Simulation summary

When CaBi2SnO8 (Cmmm) is calculated with r2SCAN, the bulk modulus (K) is 141 GPa.